DFT results

* CoPtSn4 (P4/mmm): r2SCAN shear modulus of elasticity 39 GPa, modulus of elasticity in tension 105 GPa
* Zn2GaPN4 (I-4): Boltzmann equation in the hybrid HSE06 coherence (tunnelling) conductivity normalised to total κL at 300 K (HSE06 + BTE) 0.28 %, κL,max/κL,min at 300 K (HSE06, BTE) 1.02, smallest principal value of the HSE06 BTE lattice thermal conductivity tensor at 300 K 43.07 W/m·K, HSE06-BTE average phonon linewidth normalized by frequency at 300 K 0.74 %, orientation-averaged phonon thermal conductivity at 300 K calculated with the HSE06 hybrid functional 43.4 W/m·K
* CaIrO3 (Pnma): r2SCAN, from the optical spectrum Drude plasma frequency 1.94 eV
* Si2Se (Cmcm), (010) surface: r2SCAN surface energy per unit area 0.00 J/m²
* Ta3S4 (P63/m): r2SCAN, from the Fermi surface average plasma frequency 1.94 eV
* La2CdN (Cmcm): r2SCAN, from the Fermi surface average plasma frequency 3.05 eV
* ZrNiGa (P-62m), (11-21) surface, no spin: r2SCAN surface energy per unit area 1.88 J/m²
* GdTaO4 (P2/c): HSE06 with independent particles HSE06 Abbe number 44.6, electronic dielectric constant ε∞ (HSE06, IPA) 4.06
* AgSbTe (Pnma): r2SCAN+rVV10 compression modulus 41 GPa
* FeAlTiO5 (Cmc21): Meep, on r2SCAN+U with the gap of HSE06 extinction ratio of the wire grid at 248 nm 16.9 dB, transmittance of the wire-grid polariser at a wavelength of 248 nm 57 %
* FeB2 (iron diboride) (Pnma), temperature: 300, mass of: B, mass: 1.0: Boltzmann equation in r2SCAN, with B's mass set to 1 coherence fraction κC/(κP + κC) at 300 K from r2SCAN BTE calculations with one element's mass modified 0.01 %, Γ_4ph/Γ_total of heat-carrying phonons at 300 K (r2SCAN, BTE, mass of one element changed) 1.8 %, mean free path Λ50 at which the normalized cumulative κ_lat reaches 0.5 (r²SCAN BTE, one element's mass modified, T = 300 K) 575.2 nm, κL along a at 300 K (BTE, r2SCAN, one element's mass modified) 377.15 W/m·K, r2SCAN lattice thermal conductivity κ_lat in the b direction at 300 K from the Boltzmann transport equation with one element's mass altered 393.78 W/m·K, lattice thermal conductivity along the c axis at 300 K (BTE, r2SCAN, one element's mass modified) 370.84 W/m·K
* CaBiO3 (R3): r2SCAN enthalpy of formation -2.00 eV per atom
* In2Ti2O7 (C2/m): r2SCAN ρ 4.82 g/cm³, energy relative to competing phases 33 meV per atom, cohesive energy Ec 5.72 eV per atom
* Zr2N (P42/mnm): r2SCAN ρ 6.74 g/cm³, energy relative to competing phases -34 meV per atom, cohesive energy Ec 6.77 eV per atom, D(EF) 0.43 per eV per atom
* Ba3MnSb2O9 (C2/c): r2SCAN+U net magnetization 0.00 Bohr magnetons per atom
* Zr4N (P2/m), spin-orbit: if heavy: r2SCAN phonon-limited resistivity at 300 K along the most conductive direction (r2SCAN, with any spin-orbit correction) 54.47 μΩ·cm, resistivity anisotropy ρ_max/ρ_min (r2SCAN, with any spin-orbit correction) 2.14, resistivity due to phonon scattering at 77 K, calculated with Ziman's formula 11.13 μΩ·cm, relative increase in electron-phonon resistivity with temperature at 300 K in r²SCAN (spin-orbit correction included, if any) 0.374 % per K, Drude relaxation time at 300 K (r2SCAN, with any spin-orbit correction) 10.3 fs, bare plasma frequency from the r2SCAN functional, after any correction for spin-orbit effects 2.50 eV